Within RPBE, an C guest atom in an interstitial hole of the asymmetric 64° (8 -9 1 12)/(3 2 -5 -18) grain boundary of A3 (hcp) Ru (MLIP stability rank 9/106 (rank 1 most stable), solute coverage 0.8 atoms/nm²) (remark: not checked against measurements) is found to have a ΔE_seg (reference: solute at its most stable site in bulk Ru, negative = favourable) of -1.25 eV.